Calculated properties

1. trigonal Li2LaScCd2Sb4 (space group P-3m1), temperature: 300, bands: hse06, doping: 20: Boltzmann transport in two models of scattering (r²SCAN's bands fitted to HSE06's, with spin-orbit coupling) two-signed Seebeck coefficient S (T = 300 K) 0.0 μV/K
2. trigonal Bi2SbS3 (space group P-3m1), temperature: 300, bands: hse06, doping: 20: Boltzmann transport in two models of scattering (r²SCAN's bands fitted to HSE06's, with spin-orbit coupling) two-signed Seebeck coefficient S (T = 300 K) 0.0 μV/K
3. Cu2HgSnTe4 (space group I-4): Boltzmann transport in two models of scattering (r²SCAN's bands fitted to HSE06's, with spin-orbit coupling) two-signed Seebeck coefficient S (T = 300 K) -107 μV/K